At the HSE06 level, substitutional nitrogen on the oxygen site (N(O)) in monoclinic hafnium oxide (O site with Hf coordination number 3 and average bond distance 2.08 Å, supercell moment 1 μB for charge +4, 0 μB for charge +3, metastable atomic arrangement for charge +4) (remark: it has rearranged away from the named sites; one charge is never the lowest (negative U)) shows a configuration coordinate displacement ΔQ for the +4/+3 transition of 2.80 amu^½ Å and a maximum displacement of any atom between the q = +4 and q = +3 geometries of 0.16 angstrom.